We ran PBEsol ΔSCF on r2SCAN+rVV10 geometries on a C atom (in a molecule with no bond to the surface; bonded to 3 H and Si; one of 3 alike) of intact adsorbed SiMe3(OMe) on (101)-oriented α-cristobalite SiO2 with a single-silanol surface concentration of 4.9 × 10¹⁴ cm⁻² (θ = 0.61 nm⁻²) (remark: not checked against measurements) and found that its core-level C 1s binding-energy shift (relative to C bonded to 3 H and Si in gaseous SiMe3(OMe)) is -0.10 eV.
We ran transition-state theory on r2SCAN+rVV10 on the reaction O-H* + Ru(tmm)(CO)3 → O-Ru(CO)3(tmm·H)* (Ru(tmm)(CO)3 = tricarbonyl(trimethylenemethane)ruthenium) at a full inhibitor layer of (dimethylamino)trimethylsilane (bound by SiMe3(NMe2) + H* → SiC3H9* + C2H7N; 3.4 per nm²), less one molecule per cell, on amorphous InGaZnO4 with 6.9 OH per nm² (1.16 nm² cell, gas at 10 Pa) (remark: not checked against measurements; from a constrained structure, not a true saddle; one patch of a glass that a learned potential made; the product can fall back, so it assumes a further step that takes 1 s; the slab has a lower form; the true top may be higher; with estimated vibrations) and found that its log10(r_net / s⁻¹) per site at 150 °C, competing reactions neglected is -29.0, its log10(r_net / s⁻¹) per site at 250 °C, competing reactions neglected is -26.1 and its log10(r_net / s⁻¹) per site at 350 °C, competing reactions neglected is -24.1.